a ferroelectric o-phase (Pca21) ZrO₂ (001) layer between two grounded Ti-terminated TiN (111) contacts (8 cation planes thick, rock-salt TiN strained to fit the film, abrupt single-domain model, polarization counted from cubic fluorite, with 1/2 F added for each outermost cation at its top interface, polarized away from the top interface, at the interface that the polarization points away from) was studied in r²SCAN+rVV10 (remark: not checked against measurements), where its interfacial F–Ti contact density (F in the film, Ti in the electrode) equals 7.5 per nm², its shortest F(film)–Ti(electrode) distance equals 2.02 Å, its avg. contact length, film F to electrode Ti equals 2.25 Å, its interfacial O–Ti contact density (O in the film, Ti in the electrode) equals 22.5 per nm², its shortest O(film)–Ti(electrode) distance equals 2.07 Å and its avg. contact length, film O to electrode Ti equals 2.16 Å.